Computed values

YScAgGa [F-43m]
functional: r²SCAN
real part of the dielectric function at 633 nm: 0.14
ε″(633 nm): 15

Tl₂AgBiCl₆ [P2₁/c]
functional: r2SCAN+rVV10
Bi quadrupolar coupling magnitude: 11.4 MHz
frequency of the uppermost Bi NQR line: 1.78 MHz

Cu6GaSn [P-6m2]
functional: r²SCAN
mean atoms-in-molecules (AIM) charge on Cu: -0.08 e
mean atoms-in-molecules (AIM) charge on Ga: 0.20 e
mean atoms-in-molecules (AIM) charge on Sn: 0.26 e

PtCuAuZn [Pmmm]
functional: r²SCAN
real part of the dielectric function at 633 nm: -7.5
ε″(633 nm): 19

CrSn2V3(PO4)6 [P1]
functional: r2SCAN+U
hole eff. mass (7° from bc-plane normal): 25 m_0
effective mass of holes in a direction inclined at 17° to [01−1]: 40 m_0

C₁₂H₂₀AuF₆N₄Sb [P-1]
functional: r2SCAN+rVV10
number of electrons in occupied 5s states per Sb atom: 0.6
barycentre of the filled part of the Sb 5s band referenced to the valence band edge Ev: -9.81 eV
number of electrons in occupied 5p states per Sb atom: 0.8
barycentre of the filled part of the Sb 5p band referenced to the valence band edge Ev: -6.70 eV
number of electrons in occupied 2p states per C atom: 2.9
barycentre of the filled part of the C 2p band referenced to the valence band edge Ev: -4.76 eV

Cs₃Rh₂O₆ [R-3]
functional: r²SCAN
net magnetic moment μ: 0.27 μB per atom

Mg₇TiH₁₆ [Fm-3m]
functional: r²SCAN
bulk modulus B: 68 GPa

TiNiAuZn [F-43m]
functional: r²SCAN
average volume per atom: 14.3 Å3/atom

Cs3K2TlF6 [C2/m]
functional: r2SCAN shifted to the HSE06 gap
long-wavelength refractive index: 1.58
electronic dielectric constant: 2.50
real part of the complex refractive index at 589 nm: 1.60
birefringence in the long-wavelength limit: 0.006
birefringence at 589 nm: 0.007
Vd: 44

Ca3Al2N4 [Pnna]
functional: r²SCAN
mean atoms-in-molecules (AIM) charge on Ca: 1.47 e
mean atoms-in-molecules (AIM) charge on Al: 2.44 e
mean atoms-in-molecules (AIM) charge on N: -2.32 e

Mg5IrAg4 [P4/mmm]
functional: r²SCAN
bare intraband plasma frequency ħω_p: 6.81 eV
minimum Drude plasma frequency over polarization directions: 6.66 eV
lowest bulk plasmon energy: 7.91 eV
plasmonic FOM (−Re ε/Im ε) at 633 nm: 0.83
αs (opaque sample): 23 %
visible light transmittance of a 10 nm film: 25 %

BaCuIn₃ [I4mm]
functional: r²SCAN
average volume per atom: 26.4 Å3/atom

TiCuZn [P-62m]
functional: r²SCAN
Ti 3d partial density of states at the Fermi level per eV per Ti atom: 0.97
Cu 3d partial density of states at the Fermi level per eV per Cu atom: 0.094
Zn 3d partial density of states at the Fermi level per eV per Zn atom: 0.011

Ac₃PtO₆ [P2/m]
functional: r²SCAN
largest spin magnetic moment in an atom-centered sphere: 0.41 μB

CsZn₄(BO₃)₃ [P2/c]
functional: r²SCAN
C46: 8.1 GPa

PrGa₆ [P4/nbm]
functional: r²SCAN
bare intraband plasma frequency ħω_p: 4.10 eV
minimum Drude plasma frequency over polarization directions: 2.49 eV
lowest bulk plasmon energy: 13.92 eV
αs (opaque sample): 37 %
visible light transmittance of a 10 nm film: 12 %
hyperbolic bandwidth: 0.00 eV

YIn(BO₃)₂ [R-3]
functional: r²SCAN
density-of-states mass of conduction electrons: 0.61 m_0
effective density of states in the conduction band at 300 K: 1.2e+19 cm^-3
gap to the next-higher conduction band: 2.00 eV
effective mass (holes): 1.9 m_0
valence-band density-of-states effective mass: 5.1 m_0
effective density of states for holes at T = 300 K: 2.9e+20 cm^-3

Ti4IrBi2 [I4/mcm]
functional: r²SCAN
volumetric mass density: 9.26 g/cm³

Ni₂Zn₂Ga [C2/m]
functional: r²SCAN
Im ε_inter at ħω = 3 eV: 14
Im ε_inter at ħω = 5 eV: 11

Cs₂SbHCl₆ [Cm]
functional: r2SCAN+rVV10 shifted to the HSE06 gap
long-wavelength refractive index: 1.85
electronic dielectric constant: 3.43
real part of the complex refractive index at 589 nm: 1.90
birefringence in the long-wavelength limit: 0.119
birefringence at 589 nm: 0.135
Vd: 22

FrK(ClO₄)₂ [R-3m]
functional: r²SCAN
mean Bader atomic volume of francium: 40.3 Å³
mean Bader atomic volume of potassium: 19.6 Å³
mean Bader atomic volume of chlorine: 5.4 Å³
mean Bader atomic volume of oxygen: 17.2 Å³

NiZnGa [Amm2]
functional: r²SCAN
number of electrons in occupied 3d states per Ni atom: 8.9
EF-referenced center of mass of the occupied Ni 3d partial DOS: -2.37 eV
number of electrons in occupied 3d states per Zn atom: 10
EF-referenced center of mass of the occupied Zn 3d partial DOS: -7.59 eV
number of electrons in occupied 4s states per Ga atom: 1.4
EF-referenced center of mass of the occupied Ga 4s partial DOS: -6.90 eV

MgV₂O₆ [C2/m]
functional: r²SCAN
valence-band separation Ev1 − Ev2: 0.33 eV

Hf₂Zn₃Ga [Fmmm]
functional: r²SCAN
mean ε2 over 800–2500 nm (interband only, no Drude term): 24

Rb3Cu2PdF9 [P-3m1]
functional: r²SCAN
average volume per atom: 14.2 Å3/atom

La₃AlSn₃ [C2/m]
functional: r²SCAN
intraband plasma frequency: 1.72 eV
rms electron group velocity at EF: 2.14 ×10⁵ m/s
ρ0 × λ: 39.1 ×10⁻¹⁶ Ω m²
minimum plasma energy ħω_p: 1.40 eV
maximum plasma frequency: 1.96 eV
ρλ along the most favorable axis: 30.5 ×10⁻¹⁶ Ω m²

Li4Fe2WTeO12 [P1]
functional: r2SCAN+U
average volume per atom: 9.7 Å3/atom

C₁₈H₃₀O₂ [P-1]
functional: r2SCAN+rVV10
number of electrons in occupied 2p states per C atom: 2.9
barycentre of the filled part of the C 2p band referenced to the valence band edge Ev: -5.22 eV
number of electrons in occupied 1s states per H atom: 0.7
barycentre of the filled part of the H 1s band referenced to the valence band edge Ev: -5.41 eV
number of electrons in occupied 2p states per O atom: 4.2
barycentre of the filled part of the O 2p band referenced to the valence band edge Ev: -5.04 eV

Fe3Pd5 [Cmmm]
functional: r²SCAN
modulus of elasticity in shear: 65.6 GPa
Young's modulus: 176 GPa
Poisson ratio: 0.34
volumetric mass density: 10.3 g/cm³
bulk modulus of elasticity: 180 GPa
elastic anisotropy index Aᵁ: 0.70

RbSb₂ [C2/m]
functional: r2SCAN+rVV10
effective electron mass in the b direction: 0.21 m_0
out-of-plane (⊥ ab) electron effective mass m*: 0.49 m_0
me* along a: 0.99 m_0

CoIr₅Al₆ [Cmmm]
functional: r²SCAN
remark: metallic, and in good metals electrons carry most of the heat
K/μ: 1.85
longitudinal elastic wave velocity (vl): 5.70 km/s
shear sound velocity: 3.20 km/s
mean sound velocity vm: 3.56 km/s
Debye temperature θD: 449 K
amorphous limit of the lattice thermal conductivity: 1.2 W/m·K